Simulation summary

HSE06-D3(BJ)//r2SCAN+rVV10 with a ωB97M-V cluster correction predicts that the reaction ZrCl4 → ZrCl3* + Cl* (dissociative adsorption) on SiO$_2$(0001) (α-quartz, bare, siloxane termination) (1.44 nm² cell) (remark: not checked against measurements) has a reactant adsorption energy (negative if bound) of -0.52 eV.
r2SCAN+rVV10 gives the etch step (*Si)(*SiH)SiI2 + I(g) → (*SiH)SiI3 + *Si• (I• breaking the Si-Si back bond; once the site has reacted with 1 HI) on Si(110) with one H bonded to every outermost Si atom (1.25 nm² cell) (remark: not checked against measurements; without the halogen atom's spin-orbit coupling) an adsorption energy before reaction (negative if bound) of -0.58 eV and a reaction energy relative to the separated reactants of -2.36 eV.